| Formula | Case | Functional | Remark | Kinetic energy of the reflected Ar [eV] | Share of its energy that the reflected Ar keeps [%] | Exit angle of the reflected Ar (from the normal) [degrees] | Scattering angle of the reflected Ar (from its incident direction) [degrees] |
|---|---|---|---|---|---|---|---|
| bare α-quartz SiO2(0001), closed by siloxane bridges | one impact of a neutral 25 eV Ar atom, incident along the normal, aimed at a point 0.1 Å from the highest Si atom, on a line that passes 1.57 Å from O at the top and 1.51 Å from O 0.1 Å below the top, slab at 0 K | r2SCAN molecular dynamics | not checked against measurements; one trajectory, not a mean | 2.93 | 11.7 | 17 | 163 |